Calculated properties

r2SCAN on PBEsol geometries predicts that Ge randomly substituted for Si in TiSi2 (Fddd) (defect-to-lattice-site ratio 2.9:100, corresponding to 4% of the silicon positions) has an electronic density of states at the Fermi energy, N(EF) of 0.35 states/(eV atom). RPBE//rev-vdW-DF2 predicts that the reaction Sc(acac)3* → Sc(acac)2* + acac* on Al/Sc-terminated Al3Sc(111) (acac: acetylacetonate) (remark: this method puts whole depositions too far uphill) has a ΔEr (each adsorbed species calculated separately) of 0.12 eV. binary-encounter-Bethe (BEB) theory on Hartree-Fock orbitals with an ωB97M-V threshold predicts that gaseous Mo(C2Me2)(CO)4 (name: (2-butyne)tetracarbonylmolybdenum) (remark: not checked against measurements; Hartree-Fock's electronic state may differ from DFT's) has a total ionization cross section at an incident electron energy of 8 eV of 0.136 Å², a total ionization cross section at an incident electron energy of 10 eV of 0.753 Å², a total ionization cross section at an incident electron energy of 12 eV of 1.87 Å², a total ionization cross section at an incident electron energy of 15 eV of 3.65 Å², a total ionization cross section at an incident electron energy of 20 eV of 7.62 Å² and a total ionization cross section at an incident electron energy of 30 eV of 15.2 Å². rev-vdW-DF2//r2SCAN+rVV10 gives InMe3 adsorbed on fluorinated α-Al2O3(0001), with 15.3 bridging F per nm² (non-dissociative adsorption, θ = 0.73 nm⁻²) (remark: not checked against measurements) an adsorbate binding energy Eb (more negative = stronger binding) of -0.37 eV. DFT (r2SCAN) predicts that a dangling bond on a Ga atom back-bonded to two As and one O, near the interface between Al2O3 and GaAs(001) terminated by Ga (0.5 Å into the GaAs from interface 2, the lower cation-terminated (001) face of GaAs against Al2O3, total charge +1, reaction: Ga-H + H in a bond of the channel → bare Ga + H2) (remark: one path at one site in one model; the bonds that change differ from those named; the reactants have a lower arrangement; not checked against measurements) has a reactant-state energy relative to the separated neutral dangling bond, H2 gas molecule and hole at the top of the GaAs valence band of -0.06 eV. rev-vdW-DF2 gives a 5-atom Ru cluster on β-Si3N4(10-10) with 4.5 NH2 and 4.5 NH per nm² (unreacted with the surface) (remark: the same calculation in r2SCAN+rVV10 missed its lab check; may include a change of the surface itself; an atom lies within the surface; a lower flat form between the capping groups may have been missed; rests on an intact structure that is metastable against reacting with the surface; the flat form isn't level) an energy of the heaped or upright form less the flat-lying form of -3.90 eV. B2GP-PLYP-D3(BJ)//ωB97X-D3(BJ) predicts that the gas-phase ion-pair formation e⁻ + RuH2Cl → RuH2⁺ (rearranged) + Cl⁻ + e⁻ (remark: not checked against measurements; a species has a lower, rearranged form) has a reaction threshold energy from thermochemistry at 0 K of 7.24 eV. RPBE predicts that the •Si≡Si3 defect near the Al2O3/Si(001) interface (0.9 Å into the Si from interface 1, the upper (001) face of Si against Al2O3, total charge 0, reaction: Si• + HF → Si-F + H) (remark: one path at one site in one model; the start was held apart, and is no minimum; the released atom ends up bonded, not free; more than one step, with one saddle converged; the path dips below its start; not checked against measurements) has an Ea (forward) of 0.50 eV. rev-vdW-DF2 predicts that the reaction Ta((CH3)3CN)(NH2)* → Ta((CH3)3CN)(NH)* + H* on N-terminated ε-TaN(10-11) (remark: the barrier may be too low, as DFT didn't follow the whole path) has a N–H distance in the transition state, breaking bond of 1.41 Å, a transition-state imaginary-mode wavenumber with immobile slab atoms, sign dropped of 1192 cm⁻¹, a transition-state net Bader charge of the adsorbate of 0.12 e and an E_ZPE(TS) − E_ZPE(IS) of -0.14 eV. r2SCAN ΔSCF on r2SCAN+rVV10 geometries gives a surface Co atom (bonded to 7 Si, and to C of the adsorbate; 0.7 Å below the adsorbate-free surface's top heavy atom) beside intact adsorbed CO2 on bare CoSi2(111), ending in a Si-Co-Si trilayer (coverage 0.91 per nm²) (remark: its lab check passed, but had no case like this; its calibration, in a metal, may not carry over) a Co 2p3/2 core-level binding energy (CLBE, Fermi-level reference, aligned to one measured peak) of 778.89 eV. rev-vdW-DF2//r2SCAN+rVV10 predicts that the etch step H2O2(g) → H2O (near the surface, with no covalent bond to it) + O (on its neighbour Si and the site's own Si), with the surface's Si-Si (the named bond) parted (the first reaction of H2O2 near the Si-Si back bond of (*Si)SiF3; once the site has reacted with 2 HF) on Si(100)-(2×1) surface with every surface dimer terminated by one H per atom (1.18 nm² surface cell) (remark: r2SCAN+rVV10 missed its lab check on barriers; another bond may react more easily) has a ΔE‡ relative to the adsorbed state of 0.44 eV, a saddle-point energy relative to the separated reactants of 0.14 eV, an energy barrier for the back reaction of 5.47 eV and an Ea,overall (largest rise from any state to a later one) of 0.44 eV. harmonic transition-state theory on RPBE//rev-vdW-DF2 predicts that AlO* → Al* + O* on Mo(111) (remark: the barrier may be too low, as DFT didn't follow the whole path) has a base-10 logarithm of the forward reaction rate constant in s⁻¹ at 200 °C of 7.9, a base-10 logarithm of the forward reaction rate constant in s⁻¹ at 300 °C of 8.8, a base-10 logarithm of the forward reaction rate constant in s⁻¹ at 400 °C of 9.4 and a log10 of the backward rate constant in site⁻¹ s⁻¹ at 300 °C and unit coverages of 10.0. rev-vdW-DF2//r2SCAN+rVV10 predicts that the removal of one surface atom as GaCl3(g) on clean GaAs(110) surface after uptake of 11.8 Cl atoms/nm² (1.35 nm² surface cell) (remark: not checked against measurements; a rebuilt layer, which a real surface needn't reach; an upper bound) has an energy required for removal at the least strongly held site found, any ligands being taken from the surface of 0.59 eV. r2SCAN+rVV10 gives a free-standing (100) film of 4 cation layers cut from β (C2/m) Ga2O3 (indexed on a 12.2 × 3.0 × 5.8 Å cell, bare) (remark: not checked against measurements) a surface excess stress parallel to the cell edge of length 3.04 Å (positive values indicate tension) of 3.38 N/m, a diagonal component of the surface stress tensor perpendicular to the 3.04 Å lattice vector (tension taken as positive) of 1.68 N/m and an unsigned shear surface stress along the cell's 3.04 Å side of 0.00 N/m. harmonic transition-state theory on r2SCAN+rVV10//rev-vdW-DF2 predicts that dissociation of adsorbed CH3F into CH3* and F* on Si-terminated t-MoSi2(112) (tetragonal) (remark: the same calculation in rev-vdW-DF2 missed its lab check on barriers; a structure isn't fully relaxed) has a base-10 logarithm of the forward reaction rate constant in s⁻¹ at 200 °C of 7.6, a base-10 logarithm of the forward reaction rate constant in s⁻¹ at 300 °C of 8.4, a base-10 logarithm of the forward reaction rate constant in s⁻¹ at 400 °C of 8.9, a log10 of the backward rate constant in site⁻¹ s⁻¹ at 300 °C and unit coverages of -19.1 and a log10 γ at 300 °C, γ = reaction probability per gas-surface collision of -3.8. HISS predicts that a-In-Ga-Zn-O (In:Ga:Zn = 1:3:6) containing an O_i defect (site where the 0 charge state forms a peroxide anion, each O coordinated to two Zn, at 1.96 and 1.98 Å for one O and 2.01 and 2.07 Å for the other) (remark: a learned potential made the glass; not checked against measurements, and a related check on crystals missed; a single hole may be bound too weakly; one site in one model; includes a lasting rearrangement of the glass) has a (0/−) acceptor level below the conduction band of 1.27 eV and a (0/−) acceptor level above the valence band of 2.36 eV. RPBE//rev-vdW-DF2 predicts that the reaction NbI5(g) + 17/3 SiH4(g) → NbSi2(s) + 2/3 SiHI3(g) + 3 SiH3I(g) + 13/2 H2(g) (remark: this method missed its lab check, putting depositions too far uphill) has an electronic energy change of the reaction, ΔE of -1.58 eV, a reaction free energy ΔG(T = 200 °C, pi = 1 bar for each gas) of -3.64 eV, a reaction free energy ΔG(T = 300 °C, pi = 1 bar for each gas) of -4.02 eV and a reaction free energy ΔG(T = 400 °C, pi = 1 bar for each gas) of -4.42 eV. transition-state theory on optB88-vdW//r2SCAN+rVV10 predicts that tetrakis(dimethylamido)hafnium adsorbed on a full inhibitor layer of HCOOH (bound by HCOOH → CHO2* + ½ H2; 7.6 per nm²) on bare (0001) face of ruthenium (lateral cell area 1.57 nm², under 10 Pa of gas) (remark: not checked against measurements; with estimated vibrations) has a log10 of the equilibrium fractional coverage of the molecular (non-dissociated) precursor state at 250 °C, ignoring its reactions of -5.4. ωB97M-V with measured sublimation enthalpies and rev-vdW-DF2's formation energy of the solid gives the reaction 3 Rh(acac)3(g) + 8 SiH3Cl(g) → Rh3Si4(s) + 9 CH3CCH(g) + 4 SiCl2(g) + 63/8 CH2CO(g) + 9/4 CO2(g) + 12 H2(g) + 45/8 H2O(g) (acac: acetylacetonate) (remark: this method missed its lab check) a ΔrH(298 K) of 23.35 eV. DFT (r2SCAN) gives S substituting for Al at the Σ5 (310)[001] symmetric tilt grain boundary in CsCl-type IrAl (most stable site, one solute atom per 0.85 nm²) a d_min(S-Al) at the S solute of 2.19 Å, a d_min(S-Ir) at the S solute of 2.26 Å, a Q_Bader(S solute) of -1.05 e and a S solute Voronoi volume of 16.0 Å3. r2SCAN+rVV10 gives the band of the skeletal bend at W bonded to five F and two O (mixed with the Hf-F stretch of F bonded to Hf and W; the highest in wavenumber of 3 such; one mode per cell) at the reacting site after the step O-H* + WF6 → O-WF5* + HF on hydroxylated m-HfO2(-111) surface (OH coverage: 2.3 nm⁻² terminal, 2.3 nm⁻² bridging) (cell area 1.3 nm²) (remark: the product may have lower forms) a weight of the assigned motion in the band of 48 %. r2SCAN+rVV10 predicts that SrTiO3 ilmenite (R-3 symmetry, under stress-free conditions) (remark: not checked against measurements; the ilmenite-type cell's phonons weren't tested) has a smallest of the lattice parameters a, b and c of 5.365 Å, a second-largest lattice parameter of 5.365 Å, a largest of the lattice constants a, b and c of 15.758 Å, a volume per formula unit of 65.46 Å3 and a maximum ionic displacement relative to the ideal sites of 0.20 Å. r2SCAN on r2SCAN+rVV10 geometries predicts that the reaction Si-C + HF → Si-F + H-C of one molecule with one Si-C bond in amorphous SiOCN (hydrogen content 11 at.%, cell composition Si40O40N18C10H14) (at a representative 1.88 Å Si–C bond, attacked Si coordinated by 2 O, 1 N and 1 C, leaving C by 2 H and 2 Si at 106°, 106° and 129° to the bond) (remark: barely checked against measurements; the glass is a bond-switching model; probably about 0.2 eV too low, to judge by coupled cluster on molecules) has a transition-state energy relative to the gas-phase molecule and pristine glass of 1.64 eV and an activation energy Ea from the lowest-energy pre-reaction state at the bond of 1.91 eV. DFT (r2SCAN) predicts that layered hexagonal (held flat) GaN with Y on 33.3% of the cation sites (clamped to the wurtzite phase's (0001) plane at +1% biaxial strain, one quasi-random Ga32Y16N48 cell) (remark: not checked against measurements) has an a lattice parameter of 3.439 Å and a lattice constant c of 5.118 Å. hybrid DFT (HSE06) predicts that a vacancy of In next to a vacancy of O in InGaZnO4 (P2/m) (with its cations ordered, in its lowest form at each charge) (remark: the supercell may bias an open shell's anisotropy; not checked against measurements) has a lowest principal elastic dipole moment at charge 0 (positive sign: defect expands the lattice) of -1.8 eV, an intermediate eigenvalue of the elastic dipole tensor in charge state 0 (positive for lattice expansion) of 4.3 eV and an elastic dipole tensor, max. principal value (q = 0, > 0 for expansion) of 8.9 eV. harmonic transition-state theory on optB88-vdW//rev-vdW-DF2 predicts that CH3NH* → CH2NH* + H* on the Al-terminated Al3Ta(110) surface (remark: the same calculation in rev-vdW-DF2 missed its lab check on barriers) has a base-10 logarithm of the forward reaction rate constant in s⁻¹ at 200 °C of -6.4, a base-10 logarithm of the forward reaction rate constant in s⁻¹ at 300 °C of -3.1, a base-10 logarithm of the forward reaction rate constant in s⁻¹ at 400 °C of -0.8 and a log10 of the backward rate constant in site⁻¹ s⁻¹ at 300 °C and unit coverages of 6.9. DFT (r2SCAN) gives the O2 interstitial in amorphous Ga-Zn oxide with a cation ratio of Ga:Zn = 1:5 (charge 0, as a triplet O2 molecule, with O bonded to no metal, and O bonded to Zn at 2.38 Å) (remark: a learned potential made the glass) a d_O–O of 1.217 Å, a highest harmonic vibrational frequency of the defect atoms (host fixed) of 1489 cm⁻¹ and a mean atoms-in-molecules (AIM) charge of that oxygen of -0.07 e. DFT-PBEsol predicts that polar orthorhombic (Pca21) HfO2 with Sn on 3.12% of the cation sites and uncompensated vacancies on 3.12% of the O sites (stress-free, one quasi-random Hf31SnO62 cell, uniform polarization reversal through the tetragonal structure) (remark: the same calculation in r2SCAN+rVV10 missed its lab check; real films switch at far lower fields) has an intrinsic Ec from the steepest slope of the path (forward) of 13.7 MV/cm and a backward intrinsic coercive field (maximum-slope estimate from the switching path) of 13.6 MV/cm. DFT (LDA) predicts that wurtzite Al0.75Sc0.25N alloyed with B at 8.33% of the cation sites (uniform switching path through layered-hexagonal, (0001) film, ε_biax = 0%, one quasirandom Al32Sc12B4N48 cell) has a spontaneous polarization Ps (half the switched charge along c) of 122.1 μC/cm2. DFT (r2SCAN) gives the antipolar Pbca polymorph of HfO2 containing 6.25% yttrium in its cation sublattice and 3.12% fluorine in its anion sublattice (unstressed, disorder represented by a single Hf30Y2O62F2 quasirandom cell) (remark: not checked against measurements) an energy above the polar orthorhombic phase (Pca2_1) of -13.1 meV per formula unit. ωB97M-V without VV10//ωB97X-D3(BJ) predicts that gaseous BCl3(NMe3) (name: trichloro(trimethylamine)boron) (remark: not checked against measurements) has a static isotropic electronic polarizability α_iso of 15.0 Å3. r2SCAN-D4//ωB97X-D3(BJ) predicts that the gas-phase dissociative electron attachment e⁻ + RhMeCl2 → RhCl2⁻ + CH3 (remark: not checked against measurements; a ground state's spin is unsure) has a reaction threshold energy from thermochemistry at 0 K of -1.07 eV.